Calculated properties

When a freestanding (101)-oriented HfO₂ thin film 8 cation layers thick, cut from the ferroelectric orthorhombic Pca2_1 phase ([001] polar axis, two-sided HCl adsorption, 3 per side per 36 Å² cell, sides defined by the as-cut polarization) is calculated with r2SCAN on r2SCAN+rVV10 geometries (remark: not checked against measurements), the energy of the parent bulk crystal relative to the bulk monoclinic (P21/c) phase is 61.7 meV per cation.